Calculations on a substitutional Al impurity at the Hf site paired with a substitutional Ta impurity at the Hf site in o-hafnia (Pca2_1) (ground-state structure at each charge state q) with r2SCAN (remark: not checked against measurements) yield a charge-state -1 relaxation volume, Fermi level pinned to the valence band edge of -3.2 Å3 and a ΔV_rel (q = -1, EF = EC) of -5.0 Å3.
With DD-r²SCAN, we obtain for a substitutional B impurity at the Si site paired with a substitutional Mg impurity at the Si site in 4H-silicon carbide (ground-state structure at each charge state q) (remark: the spin is unsure; not checked against measurements) a relaxation volume of the defect with charge 0 of 0.9 Å3, a rate of change of formation energy with (001) in-plane biaxial tensile strain at charge 0 of -34 meV/%, a lowest slope of formation energy vs. tensile strain among defect orientations, uniaxial stress along [100], charge 0 of -28 meV/% and a rate of change of the formation energy with uniaxial-stress tensile strain along [100], q = 0, highest value over orientations of 8 meV/%.
With r2SCAN, we obtain for Ge on Al's site next to a vacancy of Al in alpha-Al2O3 (R-3c) (in its lowest form at each charge) (remark: the spin is unsure; not checked against measurements) a relaxation volume of the defect with charge 0 of 3.3 Å3.